Computed values

Ge2STe (Cm) | revTPSS | calculated widest gap near the Fermi level: 0.681 eV | calculated gap between filled and empty levels: 0.681 eV
orthorhombic KLaTi2O6 (Pmm2), P substituting for O (P_O) (site 4 of 4), sublattice concentration 1/24 | GGA-PBEsol | calculated widest gap near the Fermi level: 0.555 eV | calculated gap between filled and empty levels: 0.467 eV